YNi2O6 (P-31m); LDA; average DOS within approximately ±0.2 eV of the Fermi level: 0.888 states/eV per atom; largest local spin magnetic moment μ_spin: 0.000 μ_B
Mg2Hg3ZnS6 (P3m1), at 2 GPa; r2SCAN; hole effective mass mh* harmonically averaged over directions: 0.402 m_e